First-principles data

r²SCAN predicts that trigonal ordered Ba₀.₅Ca₀.₅AuZn (P3̄m1, #164) has a C_abs/V of a small sphere in water (400–700 nm) of 23 μm²/μm³ and a C_abs/V of a small sphere in water (700–1350 nm) of 6.4 μm²/μm³.

r²SCAN gives tetragonal MgW₄Ir₅ (P4/mmm, #123) a C_abs/V of a small sphere in water (400–700 nm) of 9.5 μm²/μm³ and a C_abs/V of a small sphere in water (700–1350 nm) of 4.6 μm²/μm³.

r²SCAN gives tetragonal CaTiPt₂ (P4/mmm, #123) a C_abs/V of a small sphere in water (400–700 nm) of 20 μm²/μm³ and a C_abs/V of a small sphere in water (700–1350 nm) of 4.9 μm²/μm³.

r²SCAN gives tetragonal FeNi₆Cu (P4/mmm, #123) a C_abs/V of a small sphere in water (400–700 nm) of 14 μm²/μm³ and a C_abs/V of a small sphere in water (700–1350 nm) of 3.5 μm²/μm³.

r²SCAN gives orthorhombic Ca₆Au₅Sn (Immm, #71) a C_abs/V of a small sphere in water (400–700 nm) of 38 μm²/μm³ and a C_abs/V of a small sphere in water (700–1350 nm) of 4.0 μm²/μm³.

r²SCAN predicts that LaMg4Ir (Pmma) has a C_abs/V of a small sphere in water (400–700 nm) of 23 μm²/μm³ and a C_abs/V of a small sphere in water (700–1350 nm) of 5.2 μm²/μm³.

r²SCAN+rVV10 gives monoclinic SrLa₅Se₆ (C2/m, #12) a C_abs/V of a small sphere in water (400–700 nm) of 26 μm²/μm³ and a C_abs/V of a small sphere in water (700–1350 nm) of 27 μm²/μm³.

r²SCAN gives monoclinic Ba₂Ir₂Sn₂B (C2/m, #12) a C_abs/V of a small sphere in water (400–700 nm) of 18 μm²/μm³ and a C_abs/V of a small sphere in water (700–1350 nm) of 7.6 μm²/μm³.

r²SCAN gives MgFePd2 (P4/mmm) a C_abs/V of a small sphere in water (400–700 nm) of 20 μm²/μm³ and a C_abs/V of a small sphere in water (700–1350 nm) of 4.2 μm²/μm³.

r²SCAN predicts that elemental gallium-I has a C_abs/V of a small sphere in water (400–700 nm) of 5.7 μm²/μm³ and a C_abs/V of a small sphere in water (700–1350 nm) of 2.3 μm²/μm³.

r²SCAN gives orthorhombic Ca₃Au₃Zn₂ (Cmcm, #63) a C_abs/V of a small sphere in water (400–700 nm) of 28 μm²/μm³ and a C_abs/V of a small sphere in water (700–1350 nm) of 4.3 μm²/μm³.

r²SCAN gives tetragonal NbCoIrGa (I4̄m2, #119) a C_abs/V of a small sphere in water (400–700 nm) of 8.5 μm²/μm³ and a C_abs/V of a small sphere in water (700–1350 nm) of 2.9 μm²/μm³.

r²SCAN+rVV10 gives tetragonal Ag₃Te₂ (P4̄2₁m, #113) a C_abs/V of a small sphere in water (400–700 nm) of 8.8 μm²/μm³ and a C_abs/V of a small sphere in water (700–1350 nm) of 14 μm²/μm³.

r²SCAN gives Ag2Au2Bi (C2/m) a C_abs/V of a small sphere in water (400–700 nm) of 16 μm²/μm³ and a C_abs/V of a small sphere in water (700–1350 nm) of 3.4 μm²/μm³.

r²SCAN predicts that Nb6PdPt (I4/mmm) has a C_abs/V of a small sphere in water (400–700 nm) of 12 μm²/μm³ and a C_abs/V of a small sphere in water (700–1350 nm) of 3.0 μm²/μm³.

r²SCAN predicts that rhombohedral CaPd₄ZnSb₂ (R3̄m, #166) has a C_abs/V of a small sphere in water (400–700 nm) of 23 μm²/μm³ and a C_abs/V of a small sphere in water (700–1350 nm) of 6.3 μm²/μm³.

r²SCAN predicts that orthorhombic CaPd₅Si₂ (Immm, #71) has a C_abs/V of a small sphere in water (400–700 nm) of 21 μm²/μm³ and a C_abs/V of a small sphere in water (700–1350 nm) of 5.0 μm²/μm³.

r²SCAN predicts that rhombohedral HfTi₂C₂ (R3̄m, #166) has a C_abs/V of a small sphere in water (400–700 nm) of 14 μm²/μm³ and a C_abs/V of a small sphere in water (700–1350 nm) of 6.6 μm²/μm³.

r²SCAN gives AgAu8Zn6 (R-3) a C_abs/V of a small sphere in water (400–700 nm) of 18 μm²/μm³ and a C_abs/V of a small sphere in water (700–1350 nm) of 2.3 μm²/μm³.

r²SCAN gives cubic PdTi₄S₈ (F4̄3m, #216) a C_abs/V of a small sphere in water (400–700 nm) of 18 μm²/μm³ and a C_abs/V of a small sphere in water (700–1350 nm) of 6.4 μm²/μm³.

r²SCAN gives tetragonal MgAgZnAl₂ (I4mm, #107) a C_abs/V of a small sphere in water (400–700 nm) of 9.5 μm²/μm³ and a C_abs/V of a small sphere in water (700–1350 nm) of 3.9 μm²/μm³.

r²SCAN gives orthorhombic SrLaPd₁₀ (Pmmm, #47) a C_abs/V of a small sphere in water (400–700 nm) of 17 μm²/μm³ and a C_abs/V of a small sphere in water (700–1350 nm) of 4.8 μm²/μm³.

r²SCAN gives orthorhombic ordered Hf₀.₅Ti₁.₅N (Amm2, #38) a C_abs/V of a small sphere in water (400–700 nm) of 15 μm²/μm³ and a C_abs/V of a small sphere in water (700–1350 nm) of 6.6 μm²/μm³.

r²SCAN gives rhombohedral CaY₃Rh₈ (R3m, #160) a C_abs/V of a small sphere in water (400–700 nm) of 14 μm²/μm³ and a C_abs/V of a small sphere in water (700–1350 nm) of 2.7 μm²/μm³.

r²SCAN predicts that orthorhombic HoReB₄ (Pbam, #55) has a C_abs/V of a small sphere in water (400–700 nm) of 12 μm²/μm³ and a C_abs/V of a small sphere in water (700–1350 nm) of 5.0 μm²/μm³.

r²SCAN gives Zr4Cu3 (I4/mmm) a C_abs/V of a small sphere in water (400–700 nm) of 12 μm²/μm³ and a C_abs/V of a small sphere in water (700–1350 nm) of 5.0 μm²/μm³.

r²SCAN predicts that orthorhombic CoPdRhS₄ (Imma, #74) has a C_abs/V of a small sphere in water (400–700 nm) of 14 μm²/μm³ and a C_abs/V of a small sphere in water (700–1350 nm) of 7.0 μm²/μm³.

r²SCAN gives hexagonal ScZr₆In (P6̄m2, #187) a C_abs/V of a small sphere in water (400–700 nm) of 13 μm²/μm³ and a C_abs/V of a small sphere in water (700–1350 nm) of 4.3 μm²/μm³.

r²SCAN predicts that tetragonal HoCuP₂ (P4/nmm, #129) has a C_abs/V of a small sphere in water (400–700 nm) of 17 μm²/μm³ and a C_abs/V of a small sphere in water (700–1350 nm) of 6.6 μm²/μm³.

r²SCAN gives Sc2NiPdC (P4/mmm) a C_abs/V of a small sphere in water (400–700 nm) of 23 μm²/μm³ and a C_abs/V of a small sphere in water (700–1350 nm) of 6.6 μm²/μm³.

r²SCAN+rVV10 predicts that 1T-tantalum(IV) selenide has a C_abs/V of a small sphere in water (400–700 nm) of 24 μm²/μm³ and a C_abs/V of a small sphere in water (700–1350 nm) of 5.9 μm²/μm³.

r²SCAN gives monoclinic Ag₄Zn₂Al₅ (C2/m, #12) a C_abs/V of a small sphere in water (400–700 nm) of 7.7 μm²/μm³ and a C_abs/V of a small sphere in water (700–1350 nm) of 3.2 μm²/μm³.